Calculated properties

rhombohedral La₈Sb₃AsTe₄ (R3̄m) by r²SCAN+rVV10 -> unscreened Drude ħω_p 3.42 eV, minimum Drude plasma frequency over polarization directions 3.30 eV, energy of the lowest plasmon mode 1.27 eV, width of the transparency window above the plasmon 0.25 eV, solar absorptance αs (opaque) 62 %, visible light transmittance of a 10 nm film 52 %